1. pristine Si(100) in the p(2×2) buckled-dimer reconstruction after an uptake of 0.8 HBr nm⁻², recoil ejection of SiBr from the surface, whole SiBr group kicked along the outward surface normal, 3 Si–Si bonds to the surface, group's Si atom 2.09 Å below the topmost atom, 1.18 nm² cell, 0 K: r2SCAN (remark: Bader's method divides the host's own bonds unreliably) Bader partial charge on the recoil silicon atom before it is kicked 0.49 e, average QTAIM charge of the Si atoms directly bonded to it before the impulse 0.29 e